Computed values

Task: estimate the HSE06 result for InGa3AlAs5 (R3m) (remark: without LO-TO splitting).
Answer: highest Γ-point phonon frequency 374 1/cm

Task: estimate the HSE06 result for HgScAu2Si2 (P-6m2) (biaxial ε_∥ = +1.5%, (0001) plane) (remark: doubtful).
Answer: strain energy 5.139 meV per atom

Q: What does PET-OMAD-S (machine-learned potential) give for ZnAlPSe (R3m) (remark: without LO-TO splitting)?
A: The highest Γ-point phonon frequency is 435 1/cm.

Q: What does GFN1-xTB (tight binding) give for ramsdellite TiO2 (Pnma) (+2.4% biaxial strain in the (100) plane, other dimensions held)?
A: The strain energy is 8.703 meV per atom and the average in-plane stress (tensile positive) is 5.553 GPa.